Calculated properties

LaMg$_2$Ag (space group Fm$\bar{3}$m)
functional: DFT-r2SCAN
volume: 23.8 Å³/atom

Ba$_6$PbSn$_2$ (space group P$\bar{6}$2m)
functional: r²SCAN+rVV10
formation energy: -0.74 eV/atom

KCrBr2F2 (space group P-62m)
functional: r²SCAN+U
volume: 22.6 Å³/atom

Hg$_2$SnSe$_4$ (space group I$\bar{4}$2m)
functional: r²SCAN+rVV10
shear modulus: 12.6 GPa
Young's modulus: 33.1 GPa

Pb$_4$IF$_7$ (space group Cmcm)
functional: DFT-r2SCAN
density: 7.90 g/cm³
energy above competing phases: 2 meV/atom
cohesive energy: 3.90 eV/atom

SiO$_2$ (silica) (space group Imm2)
functional: DFT-PBE
computed band gap: 5.67 eV
experiment: SiO2 (phase not stated): band gap = 9.0 eV (indirect)

Hf2PoBr6 (space group C2/m)
functional: DFT-HSE06
computed least direct gap: 1.83 eV

LaAgOSe (space group Cmme)
functional: DFT-r2SCAN
volume: 21.0 Å³/atom

MgSbS$_2$Br (space group C2/m)
functional: DD-RSH-CAM with spin-orbit coupling
computed excess of the least direct gap over the band gap by DD-RSH-CAM: 0.06 eV

rutile manganese(II) fluoride (space group P4$_2$/mnm), double counting: following, kelvin: 600
functional: PBEsol+DMFT at 600 K, paramagnetic
gap of the paramagnet by DMFT: 5.9 eV
paramagnet's largest lasting local moment along one axis by DMFT: 4.9 μB
largest instantaneous local moment along one axis by DMFT: 4.93 μB
experiment: MnF2 (rutile, P42/mnm): band gap = 9.0 eV

Mn$_3$GeC (space group Pm$\bar{3}$m)
functional: DFT-r2SCAN
density: 6.48 g/cm³
energy above competing phases: 43 meV/atom
cohesive energy: 4.33 eV/atom
states at Fermi level: 0.67 per eV per atom

Ba$_3$Sc$_2$UO$_9$ (space group P$\bar{3}$m1)
functional: DFT-r2SCAN
density: 6.54 g/cm³
energy above competing phases: -53 meV/atom
cohesive energy: 6.55 eV/atom